{"formula": "Mg4Zr3", "sg": "I4/mmm", "xc": "r2SCAN", "intermediate principal plasma energy normalized to the largest": 1, "total solar absorptance of a smooth, flat surface [%]": 39, "visible light transmission (VLT) at 10 nm film thickness [%]": 21, "−ε1/ε2 at 633 nm": 0.15, "reflectivity R(λ = 633 nm) [%]": 59, "polarization contrast in reflectance at 633 nm [points]": 5}
{"formula": "AgTiF6", "sg": "P-1", "xc": "HSE06 with independent particles", "Abbe number from the HSE06 band structure": 19.1, "electronic contribution to the relative permittivity from HSE06 bands at the independent-particle level": 2.45, "HSE06 absorption coefficient at 193 nm [per μm]": 24.11}
{"formula": "Mn7(PO4)6", "sg": "P-1", "xc": "r2SCAN+U", "shear modulus μ [GPa]": 33, "E-modulus [GPa]": 86}
{"formula": "Ba4HfO6", "sg": "R-3c", "xc": "r2SCAN", "magnetization M [μB per atom]": 0.0}
{"formula": "3R-CuSCN", "xc": "HSE06", "magnetization M [μB per atom]": 0.0}
{"formula": "SrSeO4", "sg": "P21/c", "xc": "HSE06+D3", "calculated band gap [eV]": 6.2}
{"formula": "Ga2SiTe", "sg": "P-4m2", "xc": "HSE06", "mean atomic volume [A^3/atom]": 26}
{"formula": "CaTiGeO5", "sg": "C2/c", "xc": "Meep, on r2SCAN with the gap of HSE06", "efficiency η of a metalens zone (λ = 633 nm) [%]": 26.6}